Simulation summary

formula	symmetry	theory	remark	lowest zone-centre optic mode frequency (negative when imaginary) [cm⁻¹]
VTaCSe2	P3m1	rVV10	-	99.94
Mg4Pd5Au	P4/mmm	PBEsol	-	53.80
Co3Ni2Si5	P4/mmm	PET-OMat-S (machine-learned potential)	-	65.70
Cu2VS4	P-42m	LDA	-	83.79
YFeGe2	R-3m	r2SCAN	not the ground state; doubtful	151.1
ScPtCu	I4mm	SevenNet-l3i5 (machine-learned potential)	-	102.6
PtPd2Te3Se3	R3	rVV10	-	82.57
MoNi2	I4/mmm	MACE-MPA-0 (machine-learned potential)	-	111.9
Sc5TiIn6	Immm	MACE-MPA-0 (machine-learned potential)	-	70.75
BaAgBiSe3	P21/m	SevenNet-l3i5 (machine-learned potential)	-	22.40
Nb4B2SnS	P-6m2	PBEsol	-	91.95
CaNb2O6	C2/m	MACE-MPA-0 (machine-learned potential)	-	123.8
V2RhC	R3m	MACE-MPA-0 (machine-learned potential)	-	100.8
Ti4PtZn	P4/mmm	PBEsol	-	100.8
Ga2BP3	Cm	PBEsol	-	97.37
Mn3Ga4	R-3m	PET-OMat-S (machine-learned potential)	-	81.28
Hf5Mn4Ga	P4/mmm	MACE-MPA-0 (machine-learned potential)	-	44.05
ZrTi4	I4/m	PET-MAD-S 1.6 (machine-learned potential)	-	104.3
Y2Cu2Ga	Cmmm	SevenNet-l3i5 (machine-learned potential)	-	84.99
Ga6P5Sb	Cm	MACE-MPA-0+D3(BJ) (machine-learned potential)	-	58.08
Heusler TiPd2In	-	PBEsol	-	86.70
HfMnAu4	P4/mmm	PBEsol	-	58.12
TiCu2Al	P63/mmc	EAM (force field)	-	71.62
MnCo3Al4	P4/mmm	PET-OMat-S (machine-learned potential)	-	125.0